Computed values

Q: What does optB88-vdW//rev-vdW-DF2 give for the reaction cyclo[C(CH2CH3)CH2CH2CHCH]* → EtCpH* + H* on Al-terminated RuAl(100) (EtCpH: 1-ethylcyclopentadiene) (remark: the same calculation in rev-vdW-DF2 missed its lab check)?
A: The forward activation barrier from the adsorbed reactant is 1.31 eV.

Task: estimate the RPBE//rev-vdW-DF2 result for the reaction Ti(CH3CH(CH3)O)2* → Ti(CH3CH(CH3)O)(CH3C(CH3)O)* + H* on Al-terminated γ-TiAl(110) (remark: may include the slab's own magnetism; the barrier may be too low, as DFT didn't follow the whole path).
Answer: forward activation barrier from the adsorbed reactant 1.06 eV

Task: estimate the RPBE//rev-vdW-DF2 result for loss of one H atom from adsorbed SiHBr to the surface, forming SiBr* and H*, on Si-terminated WSi2(112) in the tetragonal phase (remark: the surface itself rearranges; the barrier may be too low, as DFT didn't follow the whole path).
Answer: forward activation barrier from the adsorbed reactant 0.60 eV

Q: What does rev-vdW-DF2 give for decomposition of adsorbed CH2CCCHCH2CHC to adsorbed CCHCH2CHC and adsorbed CH2C on the Ir(111) surface (remark: this method missed its lab check)?
A: The forward activation barrier from the adsorbed reactant is 0.80 eV.